{"formula": "Eu2O2Se", "sg": "P-3m1, #164", "case": "+3% uniaxial strain along [11-20]", "xc": "DFT (PBEsol)", "mean transverse strain [%]": -0.982}
{"formula": "Zr2C3", "sg": "Cmcm, #63", "xc": "PET-MAD-S 1.6 (machine-learned potential)", "remark": "without LO-TO splitting", "highest zone-center phonon [cm⁻¹]": 1136}
{"formula": "C4H6N2O4", "sg": "P-1, #2", "case": "at 1 GPa", "xc": "r2SCAN+D3(BJ)-ATM", "remark": "doubtful", "electron effective mass [electron masses]": 5.23}
{"formula": "PbSnTe2", "sg": "P2/m, #10", "xc": "DFT (PBEsol)", "energy relative to the C2/m order [meV/atom]": 2.905}
{"formula": "Li7NbO6", "sg": "R3", "case": "-1% biaxial strain in the (11-20) plane", "xc": "DFT-LDA", "volume [Å³ per atom]": 8.8}
{"formula": "Bi2CuAgO4", "sg": "P-6m2, #187", "xc": "r2SCAN meta-GGA", "elastic constant C13 [GPa]": 92.15, "elastic constant C33 [GPa]": 204.4, "elastic constant C44 [GPa]": 7.39, "Poisson's ratio (Hill average)": 0.414}
{"formula": "Mg2SiGeO6", "sg": "P1", "case": "+1.5% uniaxial strain along [001], other dimensions held", "xc": "DFT (PBEsol)", "remark": "doubtful: it relaxed to a cell whose proportions differ from the given one's by over 8%", "electron effective mass [electron masses]": 0.38}
{"formula": "Zn3SSe2", "sg": "P3m1, #156", "xc": "TPSS", "electron effective mass [electron masses]": 0.13}
{"formula": "CrRu2ZnN", "sg": "P4/mmm, #123", "xc": "GAM", "transverse speed of sound in a polycrystal [km/s]": 3.663, "elastic Debye temperature [K]": 516.5}
{"formula": "Ag2MgSiO4", "sg": "I-4, #82", "xc": "HSE06 hybrid DFT", "calculated band gap [eV]": 2.37}
{"formula": "Hf3V2C3N2", "sg": "I4/mmm, #139", "xc": "HSE06 hybrid DFT", "calculated band gap [eV]": 0.00}
{"formula": "NbV2Se4Te2", "sg": "P3m1, #156", "case": "on the lattice of NbMo2Se4Te2", "xc": "r2SCAN+D3(BJ)", "density of states within about 0.2 eV of the Fermi level [states/eV per atom]": 0.353, "spin polarisation near the Fermi level [%]": 9.10, "largest spin moment on one atom [μB]": 1.143}